Calculated properties

r2SCAN+D3(BJ) predicts that Mo2W2S4Se3Te [Pm] (2 + 2 superlattice) has an electron effective mass of 0.63 electron masses. RPBE+D3 gives a 2D sheet of bismuth(III) telluride (2L, θ = 180°, Te atop Te) an ionization energy of 5.03 eV. GGA-PBE gives AgLi2Bi [Fm-3m] (remark: doubtful: the cell's symmetry or starting geometry may have kept it from a lower structure) a density of states within about 0.4 eV of the Fermi level of 0.271 states/eV per atom. MACE-MPA-0 (machine-learned potential) gives Y₂Ca₂RbCsTe₆ [C2/m, no. 12] ((2+2) SL) a shear modulus (Hill average) of 7.95 GPa, a Young's modulus (Hill average) of 20.44 GPa, a Poisson's ratio (Hill average) of 0.285, a longitudinal speed of sound in a polycrystal of 2.503 km/s, a transverse speed of sound in a polycrystal of 1.373 km/s and an elastic Debye temperature of 132.4 K.